hexagonal RhAl6Ge2 [P-62m, #189] / GGA-PBEsol / V/N: 16 Å3/atom
Pd2CuIn [P3m1], (11-20) surface, 8.7 Å film / GGA-PBEsol / E_surf: 0.7 J/m^2
monoclinic Li2MnTeO6 [C2, #5] / SevenNet-0+D3(BJ) (machine-learned potential) (remark: without LO-TO splitting) / highest-frequency Γ mode without LO–TO splitting: 644 cm-1
Mg6ZnIn2 [P-62m], neutral In-on-Mg antisite (13-fold site), 27-atom cell / HSEsol / density of electronic states g(E) within roughly 0.4 eV on either side of the Fermi level: 0.343 states/eV per atom
Hg3ZnSeTe3 [R3m], P substituting for Te (next to 4 Hg), 1 in 12 / r²SCAN / unit-cell edge length a: 4.453 Å / cell parameter along the c axis: 43.97 Å / ⟨d_NN⟩ (dopant site, 4-fold coordination): 2.461 Å / relative change in volume per atom: -2.582 %
rhombohedral LaBiAl2O6 [R3, #146], Pb_Bi defect, 1/4 substitution / r²SCAN / substitutional energy: 1.2 eV
tetragonal HfAg4Zn5 [P4/mmm, #123], (110) surface plane, 8.7 Å thin film / r²SCAN / E_surf: 1.2 J/m^2
orthorhombic SrMgCu10 [Pmmm, #47], neutral Va_Cu defect (site 5 of 5), 24 atoms per supercell / r²SCAN / density of electronic states g(E) within roughly 0.4 eV on either side of the Fermi level: 0.321 states/eV per atom
CsK2YI6 [R3], neutral Cs-on-K antisite (site 2 of 2), 30-atom cell / CAM-B3LYP / calculated largest gap near E_F: 7.568 eV / calculated gap between the highest occupied and lowest unoccupied levels: 7.568 eV
ZnCoTe2O6 [P21/c] / MACE-MPA-0 (machine-learned potential) / V/N: 13 Å3/atom
W2SeTe3, As substituting for Te (site 1 of 3) in a sheet, 1 in 18 / r²SCAN (remark: doubtful) / electron work function: 4.8 eV
orthorhombic UWB4 [Cmmm, #65] / MS0 (remark: doubtful) / net magnetic moment μ: 0.1 μB per atom
CdSn4Te5 [I4/m] / GGA-PBEsol (remark: doubtful) / density of electronic states g(E) within roughly 0.4 eV on either side of the Fermi level: 0.194 states/eV per atom
TiNbAu [P4/nmm] / r2SCAN+SOC / density of electronic states g(E) within roughly 0.4 eV on either side of the Fermi level: 0.860 states/eV per atom
monoclinic CaHOAt [C2/m, #12], (010) surface plane, 10.4 Å thin film / HSE06 / film thickness measured between the outermost atomic centers: 9.177 Å / shortest interatomic distance d_min: 0.958 Å
monoclinic KNaPuCl6 [Cm, #8] / HSE06 / calculated electronic band gap: 3.2 eV